{"compound": "NbF₅ adsorbed on Si-terminated NbSi₂(101̄2) precovered with 9.8 H per nm²", "system": "1.53 nm² surface supercell", "method": "rev-vdW-DF2", "remark": "it may split as it lands", "longest niobium-fluorine bond length in the adsorbate [angstrom]": 1.90}